Calculated properties

PBEsol predicts that a neutral O vacancy (next to 1 Hf and 2 Ti) in Hf2TiVO8 (Pmmm) (36-atom cell) has a density of states within about 0.4 eV of the Fermi level of 0.345 states/eV per atom, a spin polarisation near the Fermi level of 83.90 %, a net spin moment of the cell of 4.986 μB and a largest spin moment on one atom of 1.222 μB.

vdW-DF2 predicts that the P_S defect (2-fold site) in GePdS2Se (C2/m) (1/12 substitution) has a net spin moment of the cell of 0.999 μB and a largest spin moment on one atom of 0.332 μB.

WC predicts that Zn2TiSnO6 (R3) has an energy of mixing from ZnTiO3 and ZnSnO3 in the R3c structure of 15.46 meV/atom.

HSEsol gives the (001) surface of SrIrSi (P213) (12.9 Å film) (remark: doubtful: it includes the strain energy of another functional's geometry) a surface energy of 1.0 J/m2.

r²SCAN predicts that the (100) surface of SrCoRuGe2 (I-4m2) (8.2 Å film) has an ionization energy of 4.1 eV.

r²SCAN gives the Kr_i^0 defect in barium silver bismuth arsenide (Ba2Ag4BiAs3) (P-4m2) (30-atom simulation cell) a largest shift of a host atom of 1.390 Å.

MACE-MPA-0 (machine-learned potential) gives strontium lead telluride (SrPb2Te3) (C2/m) a volume of 36 Å³/atom.

HSE06 gives the (11-20) surface of MnRhAs (P63mc) (8.1 Å film) a density of states within about 0.2 eV of the Fermi level of 0.333 states/eV per atom, a spin polarisation near the Fermi level of 8.11 % and a largest spin moment on one atom of 4.226 μB.

r²SCAN predicts that the (11-20) surface of MgYAu4Zn2 (R-3m) (4.5 Å film) has a surface energy of 1.0 J/m2.

r²SCAN gives a neutral Nb-on-Ge antisite in ZrNbCGe (P-3m1) (32-atom cell) a density of states within about 0.4 eV of the Fermi level of 0.424 states/eV per atom.

PBEsol predicts that lithium tin lead chloride (LiSnPbCl5) (P1) has a mean electron effective mass of 0.68 m_e.

PBEsol gives magnesium cobalt fluoride (Mg3CoF8) (C2/m) a volume of 11 Å³/atom.

PBEsol gives RbCdBiBr2Cl4 (C2) a formation energy of -1.3 eV/atom.

LDA predicts that the (110) surface plane of Ru-Ir-Zn compound Ru2Ir3Zn (P4/mmm) (film 5.7 angstroms in thickness) has a work function of 4.9 eV.

PBEsol predicts that the Au_Co defect in B2 CoGa (Pm-3m) (1/16 substitution) has a density of states within about 0.4 eV of the Fermi level of 0.583 states/eV per atom, a spin polarisation near the Fermi level of 15.49 %, a net spin moment of the cell of 4.319 μB and a largest spin moment on one atom of 0.339 μB.

HSE12s gives the Cd5SSe3Te (11-20) surface (R3m) (film 8.6 angstroms in thickness) an ionization energy of 6.2 eV.

r²SCAN gives potassium zirconium oxide (KZrO3) (C2/m) (remark: doubtful: two programs disagree under PBEsol) a hole mass (harmonic mean over directions) of 3.077 m_e.

LDA gives Ge substituting for Se in stannite Cu2CdSnSe4 (I-42m) (1 in 16) (remark: doubtful: it includes the strain energy of another functional's geometry) a substitution energy of 1.9 eV.

r²SCAN+D3(BJ)-ATM gives the (100) surface plane of magnesium zinc selenide (Mg2Zn3Se5) (I-4m2) (film 4.1 angstroms in thickness) an electron affinity of 3.2 eV.

sX-LDA gives the Zn_In defect in Mg-Ag-Cu-In compound MgAgCuIn (F-43m) (1/8 substitution) a density of states within about 0.4 eV of the Fermi level of 0.193 states/eV per atom.

rev-vdW-DF2 predicts that the IrPTe (001) surface (Pbca) (film 18.3 angstroms in thickness) has an electron affinity of 4.6 eV.

PET-OMAD-S (machine-learned potential) predicts that RbNbI4Cl2 (P-1) has a highest zone-centre vibration of the computed cell of 322.3 cm⁻¹.

r²SCAN gives niobium nickel antimonide (Nb3Ni5Sb5) (C2) a volume of 20 Å³/atom.

HSE03 gives the (11-20) surface of CrTiHfN3 (P3m1) (4.6 Å film) (remark: not the ground state; doubtful: this k-mesh is coarse for a metal) a work function of 3.6 eV.

r²SCAN gives the O_i^0 defect in Hg3SeTe2 (P3m1) (36-atom simulation cell) a largest shift of a host atom of 0.644 Å.

r²SCAN predicts that the (111) surface plane of triplatinum tetroxide (Pt3O4) (Pm-3n) (film 8.1 angstroms in thickness) has a mean distance to the nearest neighbour of 1.944 Å, a distance between the film's outermost nuclei of 6.489 Å and a shortest distance between two atoms of 1.899 Å.

HSE06 gives the (110) surface plane of Ru-Rh-Pt compound Ru4RhPt3 (P4mm) (film 5.7 angstroms in thickness) (remark: doubtful: it includes the strain energy of another functional's geometry) a surface energy of 2.8 J/m2.

r²SCAN predicts that the (010) surface plane of Mg-In-Sn compound MgIn3Sn2 (Cmmm) (film 21.4 angstroms in thickness) has a surface energy of 0.3 J/m2.

PBEsol+DMFT gives manganese tungsten oxide (MnWO4) (P-1) a largest lasting moment of a d shell in the paramagnet of 4.764 μB and a largest instantaneous moment of a d shell of 4.789 μB.

rVV10 gives the Nb_Sb defect (site 2 of 2) in hexagonal GST147 (1/16 substitution) a net spin moment of the cell of 2 μB and a largest spin moment on one atom of 1.412 μB.

r²SCAN predicts that the Te_In defect in epsilon-diindium trisulfide (1/16 substitution) has a substitution energy of 3.5 eV.

PBEsol gives the La6P5S (010) surface (C2/m) (film 12.6 angstroms in thickness) a work function of 3.1 eV.